Simulation summary

compound  case  functional  remark  result
dimerized Si(100)-(2×1) surface saturated with one H atom per dimer atom  reaction Si-H* + Ru(tmm)(CO)3 → Si-Ru(CO)3(tmm·H)* (Ru(tmm)(CO)3 = tricarbonyl(trimethylenemethane)ruthenium) at a full inhibitor layer of butylphosphonic acid (bound by BuPO3H2 + H* → PC4H10O3* + H2; 5.1 per nm²), less one molecule per cell,, lateral cell area: 1.18 nm²  r²SCAN+rVV10  not checked against measurements; a surface atom is drawn up, over an unknown barrier; from a constrained structure, not a true saddle; other bonds change too  transition-state level, with the zero of energy at the separated reactants 5.57 eV; E_TS − E_IS, with the adsorbed state as initial state (IS) 6.19 eV; E_TS(inhibited) − E_TS(uninhibited), each at its best site 4.38 eV
non-crystalline SiO₂ with 4.1 surface OH groups per square nanometer  reaction [C4H10O2Si]H* + Hf(NMe2)4 → [C4H10O2Si]Hf(NMe2)3* + HNMe2 (Hf(NMe2)4 = tetrakis(dimethylamido)hafnium) at a full inhibitor layer of butyltrihydroxysilane (bound by Si(nBu)(OH)3 + H* → SiC4H11O2* + H2O; 2.8 per nm²), less one molecule per cell,, lateral cell area: 1.45 nm²  ωB97M-V//r²SCAN+rVV10  not checked against measurements; from a constrained structure, not a true saddle; one patch of a glass that a learned potential made; the slab has a lower form  transition-state level, with the zero of energy at the separated reactants -1.17 eV; E_TS − E_IS, with the adsorbed state as initial state (IS) 0.09 eV
amorphous SiO₂ with one OH group per six Si atoms (Si₃₆O₇₅H₆ model)  reaction Si-O + HCl → Si-Cl + H-O of one molecule with one Si-O bond, search over bonds of this kind, lowest result  rev-vdW-DF2 on r²SCAN+rVV10 geometries  barely checked against measurements; the glass is a bond-switching model; probably about 0.2 eV too low, to judge by coupled cluster on molecules; a higher saddle may lie on the way  transition state energy E_TS (referenced to the free gas and pristine glass) 0.59 eV
bare Ru(0001)  reaction [C5HF6O2]* + HfCp(NMe2)3 → NMe2* + [C5HF6O2]Hf(C5H5)(NMe2)2* (HfCp(NMe2)3 = (cyclopentadienyl)tris(dimethylamido)hafnium) at a full inhibitor layer of hexafluoroacetylacetone (enol) (bound by Hhfac → C5HO2F6* + ½ H2; 2.5 per nm²), 1.57 nm² cell  r²SCAN+rVV10  not checked against measurements; from a constrained structure, not a true saddle  transition-state level, with the zero of energy at the separated reactants 3.20 eV; E_TS − E_IS, with the adsorbed state as initial state (IS) 4.04 eV
clean (110) facet of W  reaction Ru(EtCp)2 → C14H17Ru* + H* (by C-H scission; Ru(EtCp)2 = bis(ethylcyclopentadienyl)ruthenium) at a full inhibitor layer of pyridine (bound by pyridine → C5H4N* + ½ H2; 4.7 per nm²), lateral cell area: 1.48 nm²  r²SCAN+rVV10  not checked against measurements; the inhibitors move aside, over an unknown barrier  transition-state level, with the zero of energy at the separated reactants 1.47 eV; E_TS − E_IS, with the adsorbed state as initial state (IS) 2.24 eV; E_TS(inhibited) − E_TS(uninhibited), each at its best site 5.50 eV; reaction energy to the adsorbed products, relative to the separated reactants 0.66 eV
non-crystalline Al₂O₃ with 7.2 surface OH groups per square nanometer  reaction [C6H6N]* + WCl5 → Cl* + [C6H6N]WCl4 at a full inhibitor layer of aniline (bound by aniline + OH* → C6H6N* + H2O; 4.5 per nm²), less one molecule per cell,, lateral cell area: 1.11 nm²  rev-vdW-DF2//r²SCAN+rVV10  not checked against measurements; one patch of a glass that a learned potential made; the slab has a lower form  transition-state level, with the zero of energy at the separated reactants 0.04 eV; E_TS − E_IS, with the adsorbed state as initial state (IS) 0.60 eV; ΔE_rxn (separated reactants → separated products) -0.48 eV
clean (111) facet of Cu  reaction AlMe2(OiPr) → C5H12AlO* + H* (by C-H scission; AlMe2(OiPr) = isopropoxodimethylaluminium) at a full inhibitor layer of acetic acid (bound by AcOH → C2H3O2* + ½ H2; 6.7 per nm²), less one molecule per cell,, lateral cell area: 1.48 nm²  r²SCAN+rVV10  not checked against measurements; the inhibitors move aside, over an unknown barrier  transition-state level, with the zero of energy at the separated reactants 0.20 eV; E_TS − E_IS, with the adsorbed state as initial state (IS) 1.56 eV; E_TS(inhibited) − E_TS(uninhibited), each at its best site 0.94 eV; reaction energy to the adsorbed products, relative to the separated reactants -1.14 eV
Si₄₀C₄₄H₆₀ model of a-SiC:H at 42 at% H  reaction Si-Si + HF → Si-F + H-Si of one molecule with one Si-Si bond, single representative site, bond length 2.21 Å, nearest neighbors 1 H, 2 C and 1 Si for the attacked Si and 3 C and 1 Si for the leaving Si, whose other bonds lie at 88°, 100° and 115° to the breaking bond  rev-vdW-DF2 on r²SCAN+rVV10 geometries  barely checked against measurements; the glass is a bond-switching model; other bonds change too; probably about 0.2 eV too low, to judge by coupled cluster on molecules; the attacked bond doesn't fully break  transition state energy E_TS (referenced to the free gas and pristine glass) 1.58 eV; ΔE‡ relative to the molecule's lowest minimum beside the bond 1.92 eV
clean (110) facet of Mo  reaction MoCl5 → MoCl4* + Cl* at a full inhibitor layer of 1-octanethiol (bound by OctSH → C8H17S* + ½ H2; 5.9 per nm²), lateral cell area: 1.54 nm²  r²SCAN+rVV10  not checked against measurements; the top may be a constrained point on the way into the layer  transition-state level, with the zero of energy at the separated reactants 1.69 eV
amorphous Si₃N₄ with surface densities of 4.3 NH₂ and 4.3 NH per nm²  reaction Ru(tmm)(CO)3 → Ru(tmm)(CO)2* + CO (Ru(tmm)(CO)3 = tricarbonyl(trimethylenemethane)ruthenium) at a full inhibitor layer of acetic acid (bound by AcOH + NH2* → C2H3O2* + NH3; 4.3 per nm²), lateral cell area: 1.16 nm²  rev-vdW-DF2//r²SCAN+rVV10  not checked against measurements; a spectator ligand has slipped on or left its metal; from a constrained structure, not a true saddle; its edge-sharing tetrahedra may be unusually reactive; one patch of a glass that a learned potential made; the constraint may raise the top; the slab has a lower form; the true top may be higher  transition-state level, with the zero of energy at the separated reactants 1.94 eV; E_TS − E_IS, with the adsorbed state as initial state (IS) 2.50 eV; E_TS(inhibited) − E_TS(uninhibited), each at its best site 0.96 eV
hydroxylated m-ZrO₂(1̄11), bridging OH coverage 4.5 nm⁻²  reaction [C4H11O3P]* + Ru(tmm)(CO)3 → [C4H11O3P]Ru(tmm)(CO)2* + CO (Ru(tmm)(CO)3 = tricarbonyl(trimethylenemethane)ruthenium) at a full inhibitor layer of butylphosphonic acid (bound by BuPO3H2 + OH* → PC4H10O3* + H2O; 4.5 per nm²), lateral cell area: 1.33 nm²  optB88-vdW//r²SCAN+rVV10  not checked against measurements; an unconfirmed saddle; the reference layer relaxed to a lower form  transition-state level, with the zero of energy at the separated reactants 1.29 eV; E_TS − E_IS, with the adsorbed state as initial state (IS) 2.08 eV
Na₂Si₂O₅ in non-crystalline form  reaction Si-O + H2O → Si-OH + H-O of one molecule with one Si-O bond, search over bonds of this kind, lowest result  r²SCAN on r²SCAN+rVV10 geometries  barely checked against measurements; a learned potential made the glass; probably about 0.2 eV too low, to judge by coupled cluster on molecules; the search is unsure in glasses with a metal; the attacked bond doesn't fully break  transition state energy E_TS (referenced to the free gas and pristine glass) 0.16 eV
clean TiN(100)  reaction RuCp2 → C10H9Ru* + H* (by C-H scission, with the H going to the surface's N; RuCp2 = bis(cyclopentadienyl)ruthenium) at a full inhibitor layer of bis(dimethylamino)dimethylsilane (bound by SiMe2(NMe2)2 → SiC4H12N* + C2H6N*; 1.1 per nm²), lateral cell area: 1.78 nm²  optB88-vdW//r²SCAN+rVV10  not checked against measurements  transition-state level, with the zero of energy at the separated reactants 0.91 eV; E_TS(inhibited) − E_TS(uninhibited), each at its best site 0.60 eV; reaction energy to the adsorbed products, relative to the separated reactants 0.57 eV
amorphous SiCN:H dielectric whose H atomic fraction is 21% (represented by Si₄₆N₃₂C₂₆H₂₈)  reaction Si-N + NH3 → Si-NH2 + H-N of one molecule with one Si-N bond, site-averaged over 3 representative bonds  r²SCAN+rVV10  barely checked against measurements; the glass is a bond-switching model; this glass's gap and easiest reactions may be those of defects; probably about 0.2 eV too low, to judge by coupled cluster on molecules; many such bonds gave no path; at some sites the attacked bond doesn't fully break; at some sites the search may have missed a lower form; at some sites a higher saddle may lie on the way  transition state energy E_TS (referenced to the free gas and pristine glass) 2.59 eV
non-crystalline HfO₂ with 6.7 surface OH groups per square nanometer  reaction O-H* + Ru(tmm)(CO)3 → O-Ru(CO)3(tmm·H)* (Ru(tmm)(CO)3 = tricarbonyl(trimethylenemethane)ruthenium) at a full inhibitor layer of bis(dimethylamino)dimethylsilane (bound by SiMe2(NMe2)2 + H* → SiC4H12N* + C2H7N; 1.7 per nm²), lateral cell area: 1.19 nm²  optB88-vdW//r²SCAN+rVV10  not checked against measurements; one patch of a glass that a learned potential made  transition-state level, with the zero of energy at the separated reactants 1.44 eV; E_TS − E_IS, with the adsorbed state as initial state (IS) 2.14 eV; E_TS(inhibited) − E_TS(uninhibited), each at its best site 1.18 eV; reaction energy to the adsorbed products, relative to the separated reactants 0.91 eV
amorphous SiCN:H dielectric whose H atomic fraction is 39% (represented by Si₃₆N₂₂C₂₈H₅₄)  reaction Si-N + HBr → Si-Br + H-N of one molecule with one Si-N bond, at a representative 1.76 Å Si–N bond, attacked Si coordinated by 1 H, 1 N and 2 C, leaving N by 3 Si at 106° and 117° to the bond  r²SCAN+rVV10  barely checked against measurements; the glass is a bond-switching model; probably about 0.2 eV too low, to judge by coupled cluster on molecules; the highest of 2 saddles  transition state energy E_TS (referenced to the free gas and pristine glass) 0.34 eV
amorphous MoO₃ with 4.1 × 10¹⁴ OH/cm² (model of Mo native oxide)  reaction [C4H9O3P]H* + MoO2Cl2 → [C4H9O3P]MoO2Cl* + HCl at a full inhibitor layer of butylphosphonic acid (bound by BuPO3H2 + OH* → PC4H10O3* + H2O; 3.4 per nm²), lateral cell area: 1.46 nm²  ωB97M-V//r²SCAN+rVV10  not checked against measurements; from a constrained structure, not a true saddle; one patch of a glass that a learned potential made  transition-state level, with the zero of energy at the separated reactants -0.25 eV; E_TS − E_IS, with the adsorbed state as initial state (IS) 0.49 eV
Al₂SiO₅ in non-crystalline form  reaction Al-O + HF → Al-F + H-O of one molecule with one Al-O bond, one bond chosen as representative, 1.75 Å long, coordination 4 O at the attacked Al and 3 Al at the leaving O, angles to the bond at that O 93° and 146°  rev-vdW-DF2 on r²SCAN+rVV10 geometries  barely checked against measurements; a learned potential made the glass; other bonds change too; probably about 0.2 eV too low, to judge by coupled cluster on molecules; the search is unsure in glasses with a metal; a higher saddle may lie on the way  transition state energy E_TS (referenced to the free gas and pristine glass) 0.83 eV; ΔE‡ relative to the molecule's lowest minimum beside the bond 1.30 eV
non-crystalline Ta₂O₅ with 4.7 surface OH groups per square nanometer  reaction O-H* + Ru(tmm)(CO)3 → O-Ru(CO)3(tmm·H)* (Ru(tmm)(CO)3 = tricarbonyl(trimethylenemethane)ruthenium) at a full inhibitor layer of butanethiol (bound by BuSH + OH* → C4H9S* + H2O; 3.1 per nm²), less one molecule per cell,, lateral cell area: 1.27 nm²  ωB97M-V//r²SCAN+rVV10  not checked against measurements; an unconfirmed saddle; one patch of a glass that a learned potential made; the slab has a lower form  transition-state level, with the zero of energy at the separated reactants -0.09 eV; E_TS − E_IS, with the adsorbed state as initial state (IS) 0.96 eV; E_TS(inhibited) − E_TS(uninhibited), each at its best site -0.33 eV
BPSG dielectric containing three boron and two phosphorus atoms per 14 silicon atoms (represented by Si₂₈B₆P₄O₇₅)  reaction B-O + NH3 → B-NH2 + H-O of one molecule with one B-O bond, site-averaged over 3 representative bonds  r²SCAN+rVV10  barely checked against measurements; the glass is a bond-switching model; probably about 0.2 eV too low, to judge by coupled cluster on molecules  transition state energy E_TS (referenced to the free gas and pristine glass) 0.95 eV